First-principles data

[r²SCAN+rVV10] PuAuTlTe3 (Cmcm): minimum gold–tellurium bond distance d_min = 2.75 angstrom, minimum plutonium–tellurium bond distance d_min = 3.06 angstrom, minimum thallium–tellurium bond distance d_min = 3.44 angstrom
[r2SCAN meta-GGA] Cu5Ni (Cm): minimum nickel–copper bond distance d_min = 2.49 angstrom, nearest-neighbour Cu–Cu distance = 2.50 angstrom
[r2SCAN meta-GGA] ZnMg14CaO16 (P4/mmm): minimum magnesium–oxygen bond distance d_min = 2.01 angstrom, minimum zinc–oxygen bond distance d_min = 2.13 angstrom, minimum calcium–oxygen bond distance d_min = 2.14 angstrom
[r²SCAN+rVV10] C12H14Cl2N2 (Pnnm): minimum carbon–hydrogen bond distance d_min = 1.08 angstrom, minimum carbon–nitrogen bond distance d_min = 1.35 angstrom, nearest-neighbour C–C distance = 1.38 angstrom, minimum hydrogen–chlorine bond distance d_min = 2.43 angstrom
[r²SCAN+rVV10] C12H17ClN2OS (P-1): minimum hydrogen–oxygen bond distance d_min = 1.00 angstrom, minimum hydrogen–nitrogen bond distance d_min = 1.02 angstrom, minimum carbon–hydrogen bond distance d_min = 1.08 angstrom, minimum carbon–nitrogen bond distance d_min = 1.32 angstrom, minimum carbon–oxygen bond distance d_min = 1.36 angstrom, nearest-neighbour C–C distance = 1.39 angstrom
[r2SCAN meta-GGA] PtRhMoNb (Pmmm): minimum niobium–molybdenum bond distance d_min = 2.77 angstrom, minimum rhodium–platinum bond distance d_min = 2.77 angstrom
[r2SCAN meta-GGA] Yb6BaSi7O24 (P21/m): minimum silicon–oxygen bond distance d_min = 1.61 angstrom, minimum ytterbium–oxygen bond distance d_min = 2.17 angstrom, minimum barium–oxygen bond distance d_min = 2.69 angstrom
[r2SCAN meta-GGA] ScPdCa2O6 (P21/c): minimum palladium–oxygen bond distance d_min = 1.97 angstrom, minimum scandium–oxygen bond distance d_min = 2.06 angstrom, minimum calcium–oxygen bond distance d_min = 2.33 angstrom